Calculated properties

La2ScPd3Ge4 [P-4m2] was studied in r2SCAN meta-GGA, where its absorptive part of the interband relative permittivity at 3 eV equals 11 and its absorptive part of the interband relative permittivity at 5 eV equals 8.4. Ca2MnN3 [C2/c] was studied in r2SCAN meta-GGA, where its hole effective mass along a equals 1.1 m_e, its hole effective mass perpendicular to the ab plane equals 5.6 m_e and its mh* along b equals 8.6 m_e. Hf3Zr6N [Cmc21] was studied in r2SCAN meta-GGA (remark: metallic, and in good metals electrons carry most of the heat), where its bulk/shear modulus ratio equals 1.86, its longitudinal wave speed cL equals 4.70 km s⁻¹, its shear-wave speed cs equals 2.63 km s⁻¹, its average elastic wave velocity vm equals 2.93 km s⁻¹, its Debye temperature equals 315 K and its theoretical minimum κL equals 0.72 W m-1 K-1. Within r²SCAN+rVV10 shifted to the HSE06 gap, C20H24F6N6O2Si [P-1] is found to have a photon energy hν at the 1 per micron onset of direct absorption of 3.72 eV, a calculated blueshift of the absorption onset from the bandgap of 0.07 eV, a photon energy hν at the 10 per micron onset of direct absorption of 3.76 eV, an absorption coefficient at 589 nm from direct transitions of 0.00 per μm and a theoretical maximum power conversion efficiency of a 0.5 μm thick solar cell from direct absorption of 0.5 %. CaNi5B2 [Immm] was studied in r2SCAN meta-GGA, where its C11 equals 251 GPa, its C12 equals 136 GPa, its C13 equals 127 GPa, its C22 equals 277 GPa, its C23 equals 103 GPa and its C33 equals 221 GPa. Ca2ErPaSb4 [P2/m] was studied in r²SCAN+rVV10 shifted to the HSE06 gap, where its static refractive index n(0) equals 4.08, its ε_inf equals 16.7, its refractive index n (λ = 589 nm) equals 3.44, its long-wavelength refractive-index anisotropy equals 0.357, its birefringence value (Δn) at λ = 589 nm equals 0.286 and its photon energy hν at the 1 per micron onset of direct absorption equals 0.68 eV. BaSr2Ca4 [P3m1] was studied in r2SCAN meta-GGA, where its calculated bandgap energy equals 0.00 eV. Within r2SCAN meta-GGA, MgRuRh6 [P4/mmm] is found to have an absorptive part of the interband relative permittivity at 3 eV of 18 and an absorptive part of the interband relative permittivity at 5 eV of 4.9. Ca3Ni4Ga2 [C2/m] was studied in r2SCAN meta-GGA, where its D(EF) equals 0.54 per eV per atom. Na3UTe4 [P2/c] was studied in r²SCAN+rVV10, where its heat of formation equals -1.03 eV per atom. Within r2SCAN meta-GGA, La2ZnGa [P4/mmm] is found to have a real part of the dielectric function at 633 nm of -2.7 and a dielectric loss factor ε″ at 633 nm wavelength of 22. KBaGaTe3 [Cmcm] was studied in r²SCAN+rVV10, where its calculated smallest direct gap including spin–orbit coupling (SOC) equals 0.63 eV.